Simulation summary

diffusion Monte Carlo on cohesion (with LDA's fixed nodes, against r2SCAN) gives hexagonal SrNaAsO4 in P61, #169 a cohesive energy correction ΔE_coh from diffusion quantum Monte Carlo of -0.02 eV per atom.
HSEsol gives monoclinic Zn3TeSe2 in Cc, #9 a net magnetic moment μ of 0.00 μB per atom.